Calculated properties

r2SCAN meta-GGA gives a (301)-oriented surface of Cu3 O12 Ru4 (Im-3, cubic) a surface energy of 1.5 J/m². r2SCAN meta-GGA gives a (101)-oriented surface of Be2 Te3 Zn1 (Cc, monoclinic) a surface energy of 0.4 J/m². r2SCAN meta-GGA predicts that a (100)-oriented surface of ordered chalcopyrite ZnSnP₂ has a surface energy of 0.8 J/m². r2SCAN meta-GGA predicts that a (11-20)-oriented surface of Ba1 Ge7 P12 (R-3, rhombohedral) has a surface energy of 0.7 J/m². r2SCAN meta-GGA predicts that a (01-12)-oriented surface of O6 Sb1 Sr2 Tl1 (R-3, rhombohedral) has a surface energy of 1.1 J/m². r2SCAN meta-GGA gives the (041) surface of Er3Fe2Si3 (Cmcm) a surface energy of 1.4 J/m². r2SCAN meta-GGA gives a (210)-oriented surface of Ag1 Ba2 O4 Sc1 (P4/mmm, tetragonal) a surface energy of 0.9 J/m². r2SCAN meta-GGA gives the (0001) surface of V2PtC (P63/mmc) a surface energy of 2.3 J/m². r2SCAN meta-GGA predicts that a (110)-oriented surface of Nb5 Te4 (I4/m, tetragonal) has a surface energy of 0.4 J/m². r²SCAN+rVV10 gives a (11-21)-oriented surface of Pb1 S2 (P-3m1, trigonal) a surface energy of 0.3 J/m². r2SCAN meta-GGA gives a (110)-oriented surface of Co7 Fe9 (Pm-3m, cubic) a surface energy of 2.7 J/m². r2SCAN meta-GGA gives a (100)-oriented surface of Au1 Bi2 Na2 (C2/m, monoclinic) a surface energy of 0.3 J/m². r2SCAN meta-GGA gives a (001)-oriented surface of Ho2 Ni1 Si1 (Amm2, orthorhombic) (non-spin-polarized) a surface energy of 0.9 J/m². r2SCAN meta-GGA gives a (100)-oriented surface of Gd1 Na1 O6 Ti2 (Pmn2₁, orthorhombic) a surface energy of 1.3 J/m². r²SCAN+rVV10 gives a (201)-oriented surface of Al1 Se3 Y1 (Pm, monoclinic) (remark: perhaps lowered by a distortion) a surface energy of 0.5 J/m². r2SCAN meta-GGA gives a (015)-oriented surface of Cu2 Pd1 Ti2 (Immm, orthorhombic) a surface energy of 1.8 J/m². r2SCAN meta-GGA predicts that a (103)-oriented surface of Co2 Mg1 Ni2 Y1 (Imm2, orthorhombic) has a surface energy of 1.8 J/m². r²SCAN+rVV10 predicts that the (100) surface of NaGaSe2 (I4/mcm) has a surface energy of 0.3 J/m². r2SCAN meta-GGA predicts that a (10-11)-oriented surface of As1 Cr1 Ti1 (P-62m, hexagonal) has a surface energy of 1.6 J/m². r2SCAN meta-GGA gives a (221)-oriented surface of As2 Ni4 Y1 (P4₂/mnm, tetragonal) (non-spin-polarized) a surface energy of 1.4 J/m². r2SCAN meta-GGA gives a (021)-oriented surface of As3 Ba1 Rh5 (Cmcm, orthorhombic) a surface energy of 1.3 J/m². r2SCAN meta-GGA predicts that a (10-1)-oriented surface of Cd3 Cs1 Li1 O4 (Cm, monoclinic) has a surface energy of 0.6 J/m². r2SCAN meta-GGA gives the (10-1) surface of Li3MoO4 (P-1) a surface energy of 0.6 J/m². r2SCAN meta-GGA gives a (310)-oriented surface of Be1 Ta2 (I4/mcm, tetragonal) a surface energy of 3.0 J/m². r2SCAN meta-GGA predicts that a (110)-oriented surface of K1 N3 Si2 (Cmc2₁, orthorhombic) has a surface energy of 1.1 J/m². r²SCAN+rVV10 gives a (10-2)-oriented surface of δ-Y₂S₃ a surface energy of 0.6 J/m². r2SCAN meta-GGA predicts that a (010)-oriented surface of Ti1 V5 (C2/m, monoclinic) has a surface energy of 2.3 J/m². r2SCAN meta-GGA predicts that a (101)-oriented surface of Li2 S4 Si1 Sr1 (I-42m, tetragonal) has a surface energy of 0.6 J/m². r2SCAN meta-GGA predicts that a (112)-oriented surface of Al2 Au7 Zn1 (I4/mmm, tetragonal) has a surface energy of 0.8 J/m². r2SCAN meta-GGA gives a (001)-oriented surface of S4 Si1 Sr3 (Pmmm, orthorhombic) a surface energy of 0.0 J/m². r2SCAN meta-GGA gives a (310)-oriented surface of As1 O2 Tl1 (Cc, monoclinic) a surface energy of 0.2 J/m². r²SCAN+rVV10 predicts that a (211)-oriented surface of Ag1 Te3 (Im-3m, cubic) has a surface energy of 0.4 J/m².